compound	space group	method	result
Ti4Fe5Al	P4/mmm	r2SCAN	reflectivity at 450 nm 59 %; reflectivity at 550 nm 58 %; reflectivity at 633 nm 56 %; reflectivity at 650 nm 56 %
Mg2CrWO6	P21/c	r²SCAN+U	mean Mg Bader volume 4.9 Å3; mean Cr Bader volume 7.7 Å3; mean W Bader volume 9.5 Å3; mean O Bader volume 12.3 Å3
Ba2LuBiO6	R-3	r2SCAN	valence-band hole effective mass within the ab plane 1.5 m_e; c-axis hole effective mass 1.1 m_e
SrC2	Immm	r2SCAN	number of electrons in occupied 2p states per C atom 3.3; centroid of the occupied C 2p PDOS (E_VBM = 0) -1.59 eV
CaScZn2	P4/mmm	r2SCAN	atomic volume 20.9 Å³ per atom
Sr2AlZrS5	Cmc21	r2SCAN	number of electrons in occupied 3p states per Al atom 1.6; number of electrons in occupied 4d states per Zr atom 2.8; number of electrons in occupied 3p states per S atom 5.0; sulfur 3p band centre (filled states only, Fermi level at zero) -4.61 eV
Sc2TaNbGe2	P-4m2	r2SCAN	d_NN(Ta–Ge) 2.77 Å; d_NN(Ta–Nb) 2.77 Å; d_NN(Sc–Ge) 2.85 Å
LaTaNbIr2	I-4m2	r2SCAN	mean La Bader volume 21.9 Å3; mean Ta Bader volume 15.8 Å3; mean Nb Bader volume 15.2 Å3; mean Ir Bader volume 26.7 Å3
Ba6IrAg2Au	P21/c	r2SCAN	E_f -0.34 eV/atom
RbTlIBr	P4/mmm	r²SCAN+rVV10	m_n* parallel to the (001) plane 0.32 m_e; electron effective mass along the c axis 0.91 m_e
Ra2CrF6	Cmce	r²SCAN+U	electron effective mass along the c axis 7.2 m_e; conduction-band effective mass along b 7.3 m_e; electron mass parallel to the a-axis 14 m_e
TaPd2Cu	I4/mmm	r2SCAN	real part of the dielectric function at 633 nm 13; dielectric loss factor ε″ at 633 nm wavelength 22
Ti2Nb6Sn	C2/m	r2SCAN	shear modulus G 47.2 GPa; E 128 GPa; Poisson's coefficient ν 0.36; crystallographic density D_x 7.83 g/cm3; B 152 GPa; elastic anisotropy index Aᵁ 0.26
Nb2Pt9Zn	P4/mmm	r2SCAN	ω_p 2.12 eV; RMS Fermi velocity 3.52 ×10⁵ m/s; electrical resistivity times electron MFP 49.4 ×10⁻¹⁶ Ω m²; min. plasma freq. 2.09 eV; maximum plasma frequency 2.18 eV; product of bulk resistivity and mean free path (ρ_0λ) along the optimal axis 49.2 ×10⁻¹⁶ Ω m²
Ba2AgUO6	C2/m	r2SCAN	highest spin moment in any atom-centred sphere 0.39 Bohr magnetons
BaAuAs2	Cmcm	r²SCAN+rVV10	real part of the dielectric function at 633 nm 2.8; dielectric loss factor ε″ at 633 nm wavelength 7.2
Gd3VO5(OH)3	P21/m	r²SCAN+U	number of electrons in occupied 5d states per Gd atom 1.2; centroid of the occupied Gd 5d PDOS (E_VBM = 0) -4.33 eV; number of electrons in occupied 4f states per Gd atom 7.1; centroid of the occupied Gd 4f PDOS (E_VBM = 0) -3.90 eV; number of electrons in occupied 3d states per V atom 3.0; centroid of the occupied V 3d PDOS (E_VBM = 0) -3.70 eV
BiIn2CrS6	P21/m	r²SCAN+rVV10	net magnetization 0.00 μB/atom
AgSeF6	Fm-3m	r2SCAN	K_0 50 GPa
BaCeO3	Pnma	r2SCAN	energy separation between the two highest valence bands 0.00 eV
Ti2CrRh	P4/mmm	r2SCAN	average Ti Bader charge 1.22 e; average Cr Bader charge -0.57 e; average Rh Bader charge -1.88 e
Sr6AuAs2N	P21/c	r²SCAN+rVV10	mean Sr Bader volume 22.3 Å3; mean Au Bader volume 48.5 Å3; mean As Bader volume 47.9 Å3; mean N Bader volume 23.2 Å3
ScMg4Zn7	P3m1	r2SCAN	lightness (L*) 88; CIELAB a* 0.00; color parameter b* -1; CIELAB chroma C* 1
Ba3YSb2O9	P-3m1	r2SCAN	Ba 5d PDOS at E_F (states/eV/Ba atom) 0.002; Y 4d PDOS at E_F (states/eV/Y atom) 0.071; Sb 5s PDOS at E_F (states/eV/Sb atom) 0.25; Sb 5p PDOS at E_F (states/eV/Sb atom) 0.062; O 2p PDOS at E_F (states/eV/O atom) 0.059